Calculated properties

Formula & Symmetry & Case & Method & Remark & Result \\
\hline
W & Pm-3n & A15 structure, in tension along [111], other stresses relaxed & r2SCAN & - & ΔV/V$_0$ at 1% tensile strain 0.3 %; ΔV/V$_0$ at 2.5% tensile strain 0.8 %; ΔV/V$_0$ at 5% tensile strain 1.6 %; ΔV/V$_0$ at 7.5% tensile strain 2.5 %; ΔV/V$_0$ at 10% tensile strain 3.3 %; ΔV/V$_0$ at 12.5% tensile strain 4.2 % \\
MoSi$_2$ & - & ledge along [1-10] on the (110)-oriented surface, C11b structure, unreconstructed, one layer high, from the vicinal (3 3 -2) surface with terraces 11.7 Å wide, lowest-energy edge termination in PBEsol at midway chemical potentials, whose least coordinated atom is Si with 5 neighbours, with 1 more Si atom per period than the crystal and its terraces would have, for the Si atom with 7 neighbours within 3.13 Å & PBEsol & - & atomic shift from the bulk-truncated position perpendicular to the vicinal plane (positive toward the vacuum) -0.06 Å; mean signed deviation of bond lengths from their bulk values -1.5 % \\
bare GeO$_2$(110) in the rutile structure & - & ordered monolayer of the carboxylic acid C13H26O2 (R-COOH → RCOO* + H*, R = dodecyl, H* on a surface anion), 2.8 molecules per nm², 1 per cell & rev-vdW-DF2 & this kind of calculation missed its lab check; sensitive to the slab's thickness; such tilts were far too large & cant angle of the chains from the surface normal 60 degrees \\
amorphous In-Zn mixed oxide with a molar In-to-Zn ratio of 1:5 & - & O atom (neighbours Zn at 1.88 Å (which has 4 O), Zn at 1.94 Å (4 O), Zn at 2.02 Å (4 O), In at 2.15 Å (6 O)), defect-free, quenched sample 4, 1 eV broadening, energy scale calibrated to ZnO's measured peak & r²SCAN with half a core hole & not checked against measurements; a learned potential made the glass & cross section at the 1st of 2 maxima in the O K-edge NEXAFS spectrum 0.78 Mb; X-ray absorption cross-section σ at the 2nd of 2 O K-edge peaks 1.43 Mb \\
Ni$_2$Si & #62 & Mn$_{\mathrm{i}}$ diffusion, axes b < a < c & optB86b-vdW on r²SCAN geometries & not checked against measurements & energy barrier for migration parallel to [010] 0.78 eV; migration energy for three-dimensional diffusion 0.87 eV; solution energy at the highest saddle point, relative to bulk Mn 4.20 eV \\
dissociation of adsorbed HI into adsorbed H and I on Ru(0001) with 11.8 preadsorbed F atoms per nm² & - & 1.02 nm² cell & harmonic transition-state theory on RPBE//rev-vdW-DF2 & - & log₁₀(k_−1/s⁻¹), reverse step, per site with θ = 1 for each reacting adsorbate, T = 300 °C 1.0 \\
amorphous In-Ga-Zn oxide (In:Ga:Zn = 3:1:2) & - & O atom (neighbours Ga at 1.81 Å (which has 4 O), Zn at 2.00 Å (4 O), In at 2.22 Å (6 O)), defect-free, quenched sample 5, 1 eV broadening, energy scale calibrated to ZnO's measured peak & r²SCAN with a full core hole & not checked against measurements; a learned potential made the glass & cross section at the 1st of 4 maxima in the O K-edge NEXAFS spectrum 0.87 Mb; X-ray absorption cross-section σ at the 2nd of 4 O K-edge peaks 0.87 Mb; photoabsorption cross-section σ at the 3rd of 4 O K-edge peaks 0.78 Mb; oxygen K-edge X-ray absorption cross section at peak 4 of 4 0.53 Mb \\
the reaction NH3* + Cl* → NH2* + HCl* on Mo(321) precovered with 7.2 Cl per nm² & - & 1.11 nm² cell & RPBE//rev-vdW-DF2 & the barrier may be too high, as the path starts above the reactants' lowest state; the layer rearranges into a higher form than its reference, and a lower one may exist & activation barrier from reactants adsorbed at infinite separation 2.19 eV; reverse activation barrier from the separately adsorbed products 1.07 eV \\
the aqueous cleavage of the Ti-O bond of Ti(OH)3-OTi(OH)3 (a cluster model of TiO2) by F⁻ & - & 1 further explicit water, etchant at 1 mol/L, a path on which the metal first binds the new group & ωB97M-V/SMD//B3LYP-D4 & this method missed its lab check; includes the metal's uptake of water; the metal may hold too few waters; with so few waters the separated reactants lie too high, so the etchant seems too reactive; forms with a further bridge, which can be much lower, were left out & relative Gibbs energy of the pre-reactive complex (25 °C, separated reactants as zero) -30.6 kJ/mol; ΔG of TS1 for Ti-F bond formation at 25 °C with respect to the separate reactants -13.0 kJ/mol; G(intermediate) − G(separated reactants) at 25 °C (bond intact, new non-aqua ligand on the metal) -50.7 kJ/mol; ΔG(isolated reactants → transition state 2) for cleavage of the Ti–O bond at 25 °C -9.0 kJ/mol; product-complex free energy at 25 °C, referenced to the free reactants -20.9 kJ/mol \\
yttrium interstitial in hydrogenated SiCN glass, 21 at.% hydrogen & - & mean over cells' lowest sites & r2SCAN & not checked against measurements; the glass is a bond-switching model; the guest binds to a flaw of the glass in some cells & E(+/0) - E$_{VBM}$ 2.21 eV \\
rutile SnO$_2$ & #136 & point defect Cd$_{\mathrm{Sn}}$, in its lowest form at each charge & HSE06 & not checked against measurements & defect relaxation volume in charge state -2 at E$_F$ = E$_{VBM}$ 11.2 Å3; Ω$_{rel}$ for q = -2 with E$_F$ at the conduction-band minimum -6.5 Å3; slope of defect formation energy vs. (001) biaxial tensile strain, charge state -2, Fermi level at VBM -168 meV/%; formation energy change per unit tensile strain under [100] uniaxial stress, q = -2, E$_F$ at the valence band maximum -35 meV/% \\
solid In(C4H10NO)(Me)2 (C4H10NO has SMILES CNCCC[O-]) & - & molecular crystal, space group P21, 2 formula units per primitive cell, hypothetical packing copied from the Ga analogue & PBE0-D4//rev-vdW-DF2 & the same calculation in rev-vdW-DF2 missed its lab check on differences between like compounds; melting and decomposition are ignored; this method overstates metal-organics' vapor pressures, on average over tenfold; the real compound may be bridged, and far less volatile & common logarithm of the equilibrium vapor pressure in Pa at 100 °C 1.0 \\
amorphous InGaZnO$_4$ surface with 6.9 OH groups per nm² & - & band of the symmetric Si-O stretch of O bonded to Ga and Si (mixed with the Ga-O stretch of O bonded to Ga and Si; one mode per cell) at the reacting site after the step O-H* + O-Si(SiCl3)Cl2* → (O)2Si(SiCl3)Cl* + HCl (earlier: Si2Cl6 binds at O-H and loses Cl as HCl; SiCl3 = trichlorosilyl), 1.2 nm² cell & rev-vdW-DF2 & not checked against measurements; one small patch, and a learned potential made the glass; the product may have lower forms & integrated IR absorption intensity per cell, polarised along the surface normal 47 km/mol \\
rock salt ZnO with Ti on 4.17% of the cation sites and compensating vacancies on 4.17% of the cation sites & - & stress-free, one quasi-random Zn44Ti2O48 cell & r²SCAN+rVV10 & - & volume per cation site 19.15 Å3 \\
aqueous Si-O scission with the HF/H$_3$O⁺ pair as the etchant (Si(OH)$_3$-OSi(OSiH$_3$)$_3$ cluster for SiO$_2$) & - & 3 further explicit waters, etchant at 1 mol/L, its parts already together, associative path & PBE0-D3(BJ)/SMD//B3LYP-D4 & this method missed its lab check; in ωB97M-V/SMD it lies below a neighboring minimum, so is no barrier from that side & relative Gibbs energy of TS2 (hydrogen transfer, 25 °C, separated reactants as zero) 36.0 kJ/mol \\
monoclinic HfO$_2$ & - & Sr$_{\mathrm{Hf}}$-C$_{\mathrm{O}}$, charge -1, spin 1/2, on the O site with 3 Hf at a mean 2.08 Å, about C1 symmetry, nucleus: Hf with 7 O at 2.05 to 2.21 Å, 3.04 Å from the atom with the most spin & r²SCAN on HSE06 geometries & - & site spin magnetisation (Voronoi-cell integration) 0.009 electrons \\